Simulation summary

Crystal & Case & Functional & Remark & Gibbs energy barrier at 25 °C (largest rise from the reactants or any minimum reached first) [kJ/mol] & Log10 of the Eyring rate per bond in s⁻¹ (25 °C, 1 mol/L of etchant) \\
\hline
aqueous Zn–Se oxidation reaction between Br2 and the Zn(OH)(H2O)2–SeH molecular cluster model of ZnSe & 1 M etchant, +3 explicit H2O, multi-step oxidation & ωB97M-V/C-PCM//B3LYP-D4 & this method missed its lab check; the metal has fewer neighbors than in many solids, so may react far more easily than its film; the metal may hold too few waters; ωB97M-V's barriers on metals are below measured ones & 3.1 & 12.3 \\